Computed values

Crystal & System & Functional & Remark & Result \\
\hline
mixed SH- and H-terminated Ge(100)-(2×1), one of each on every dimer, SH all on one side of the dimer row & reaction S-H* + TiCl4 → S-TiCl3* + HCl (first ligand exchange), 1.28 nm² surface cell & transition-state theory on HSE06-D3(BJ)//r2SCAN+rVV10 & r2SCAN+rVV10 missed its lab check on barriers & log10 of the rate constant of crossing the barrier in s⁻¹ (from the adsorbed state, 300 °C) 6.4; log10 of the rate constant of crossing the barrier in s⁻¹ (from the adsorbed state, 400 °C) 7.3 \\
hydroxylated α-phase Al$_2$O$_3$(0001) at 15.3 bridging OH per nm² & reaction O-H* + InMe2(dmp) → O-InMe(dmp)* + CH4 (first ligand exchange; dmp = 3-dimethylaminopropyl), 1.37 nm² supercell & transition-state theory on rev-vdW-DF2//r2SCAN+rVV10 & r2SCAN+rVV10 missed its lab check on barriers & log10 of the rate constant of crossing the barrier in s⁻¹ (from the adsorbed state, 100 °C) 0.7; log10 of the rate constant of crossing the barrier in s⁻¹ (from the adsorbed state, 200 °C) 3.2; log10 of the rate constant of crossing the barrier in s⁻¹ (from the adsorbed state, 300 °C) 4.8; log10 of the rate constant of crossing the barrier in s⁻¹ (from the adsorbed state, 400 °C) 6.0 \\
Si$_{0.25}$Ge$_{0.75}$(001) 2×1 surface with spectator H adatoms away from the reaction site & reaction Cl* + H* → HCl(g) (recombinative desorption) at neighbouring atoms of two dimers in one row (Si-Cl and Si-H), 2.51 nm² surface cell & transition-state theory on RPBE//r2SCAN+rVV10 & r2SCAN+rVV10 missed its lab check on barriers; a lower path may exist; one random arrangement of the alloy; the products lie above the transition state & log10 of the rate constant of crossing the barrier in s⁻¹ (300 °C) -9.6; log10 of the rate constant of crossing the barrier in s⁻¹ (400 °C) -6.1; log10 of the rate constant of crossing the barrier in s⁻¹ (500 °C) -3.5 \\
(100)-oriented Si$_{0.5}$Ge$_{0.5}$ with a 2×1 surface whose dimer atoms each carry one H & etch step (*Ge)(*Si)(*SiH)GeF + HF(g) + H2O(g) → (*Ge)(*Si)GeF2 + *SiH2 + H2O(g) (HF breaking the Ge-Si dimer bond, with H2O as the proton's relay), reactive Ge (initial bond lengths to F, Si, Si, Ge of 1.77, 2.40, 2.46, 2.44 Å), scission of the 2.46 Å bond, 1.22 nm² supercell & transition-state theory on HSE06-D3(BJ)//r2SCAN+rVV10 & r2SCAN+rVV10 missed its lab check on barriers; one random arrangement of the alloy & log10 of the rate constant of crossing the barrier in s⁻¹ (from the adsorbed state, 25 °C) -12.4; log10 of the rate constant of crossing the barrier in s⁻¹ (from the adsorbed state, 250 °C) -1.9; log10 of the rate constant of crossing the barrier in s⁻¹ (from the adsorbed state, 600 °C) 3.6 \\
α-cristobalite SiO$_2$(101) with 4.9 single Si-OH groups per nm² & reaction O-Fe(iPr-amd)* + H2O + H2O → O-Fe(OH)* + HiPr-amd + H2O (co-reactant's ligand exchange; following O-H* + Fe(iPr-amd)2 → O-Fe(iPr-amd)* + HiPr-amd; the grafted Fe is bonded to one O and one OH of the surface; iPr-amd = N,N'-diisopropylacetamidinato), 1.63 nm² surface cell & transition-state theory on RPBE//r2SCAN+rVV10 & r2SCAN+rVV10 missed its lab check on barriers; the products lie above the transition state & log10 of the rate constant of crossing the barrier in s⁻¹ (from the adsorbed state, 100 °C) 11.2; log10 of the rate constant of crossing the barrier in s⁻¹ (from the adsorbed state, 200 °C) 11.3; log10 of the rate constant of crossing the barrier in s⁻¹ (from the adsorbed state, 300 °C) 11.4; log10 of the rate constant of crossing the barrier in s⁻¹ (from the adsorbed state, 400 °C) 11.5 \\
β-Si$_3$N$_4$(0001) with respective NH$_2$ and NH surface densities of 6.0 and 6.0 nm⁻² & reaction B-N-H* + SiH2Cl2 → B-N-SiH2Cl* + HCl (next cycle's ligand exchange; following N-H* + BCl3 → N-BCl2* + HCl and then N-BCl2* + NH3 → N-BCl(NH2)* + HCl and then N-BCl(NH2)* + NH3 → N-B(NH2)2* + HCl; the grafted B is bonded to one NH of the surface), 1.50 nm² supercell & transition-state theory on r2SCAN+rVV10 & this method missed its lab check on barriers; the products lie above the transition state & log10 of the rate constant of crossing the barrier in s⁻¹ (from the adsorbed state, 300 °C) 8.6; log10 of the rate constant of crossing the barrier in s⁻¹ (from the adsorbed state, 400 °C) 9.2 \\
bare Nb(110) & reaction H2O → OH* + H* (dissociative adsorption), 1.23 nm² cell & transition-state theory on RPBE//r2SCAN+rVV10 & r2SCAN+rVV10 missed its lab check on barriers & log10 of the rate constant of crossing the barrier in s⁻¹ (from the adsorbed state, 100 °C) 10.9; log10 of the rate constant of crossing the barrier in s⁻¹ (from the adsorbed state, 200 °C) 11.3 \\
(100) HfF$_4$ & ligand transfer F* + HCOOH → HCOO* + HF, which hands HCOO to a top Hf atom (originally bonded to 6 F), 1.52 nm² surface cell & transition-state theory on r2SCAN+rVV10 & this method missed its lab check on barriers; the products lie above the transition state & log10 of the rate constant of crossing the barrier in s⁻¹ (from the adsorbed state, 150 °C) -1.0; log10 of the rate constant of crossing the barrier in s⁻¹ (from the adsorbed state, 250 °C) 1.6; log10 of the rate constant of crossing the barrier in s⁻¹ (from the adsorbed state, 350 °C) 3.3 \\
otherwise H-covered Si(001)-(2×1) with SB steps (rebonded) & reaction SbH3(g) → SbH2* + H* (dissociative adsorption) at the two atoms of the upper terrace's last dimer (bare Si and bare Si), 4.73 nm² surface cell & transition-state theory on rev-vdW-DF2//r2SCAN+rVV10 & r2SCAN+rVV10 missed its lab check on barriers; a barrierless path may exist; a lower path may exist & log10 of the rate constant of crossing the barrier in s⁻¹ (from the adsorbed state, 800 °C) 12.2; log10 of the rate constant of crossing the barrier in s⁻¹ (from the adsorbed state, 1000 °C) 12.2 \\
hydroxylated monoclinic HfO$_2$($\bar{1}$11) with 2.3 terminal and 2.3 bridging OH/nm² & reaction Co(CO)3(NO) → Co(CO)2(NO)* + CO (neutral ligand's displacement), 1.31 nm² surface cell & transition-state theory on rev-vdW-DF2//r2SCAN+rVV10 & not checked against measurements; a higher saddle may lie on the way; a more strongly bound state lies off this path; the products lie above the transition state & log10 of the rate constant of crossing the barrier in s⁻¹ (from the adsorbed state, 100 °C) 0.1; log10 of the rate constant of crossing the barrier in s⁻¹ (from the adsorbed state, 200 °C) 2.9; log10 of the rate constant of crossing the barrier in s⁻¹ (from the adsorbed state, 300 °C) 4.7; log10 of the rate constant of crossing the barrier in s⁻¹ (from the adsorbed state, 400 °C) 6.0 \\
bare Ta(110) & reaction OH* → O* + H* (ligand's decomposition on a metal; following H2O → OH* + H), 1.23 nm² cell & transition-state theory on rev-vdW-DF2//r2SCAN+rVV10 & not checked against measurements & log10 of the rate constant of crossing the barrier in s⁻¹ (100 °C) 6.0; log10 of the rate constant of crossing the barrier in s⁻¹ (200 °C) 7.5; log10 of the rate constant of crossing the barrier in s⁻¹ (300 °C) 8.5; log10 of the rate constant of crossing the barrier in s⁻¹ (400 °C) 9.2 \\
adsorbate-free W(110) & reaction Et* + H* → C2H6 (ligand's removal by adsorbed hydrogen; following C2H6 → Et* + H*), 1.13 nm² surface cell & transition-state theory on r2SCAN+rVV10 & not checked against measurements & log10 of the rate constant of crossing the barrier in s⁻¹ (100 °C) -8.6; log10 of the rate constant of crossing the barrier in s⁻¹ (200 °C) -3.7; log10 of the rate constant of crossing the barrier in s⁻¹ (300 °C) -0.4; log10 of the rate constant of crossing the barrier in s⁻¹ (400 °C) 1.8 \\